DFT results

Task: estimate the LDA result for KBiPb (Imma, No. 74) (remark: doubtful: it includes the strain energy of another functional's geometry).
Answer: energy relative to the composition-weighted average of KBi2 and KPb2 in their Fd-3m forms 2.767 meV/atom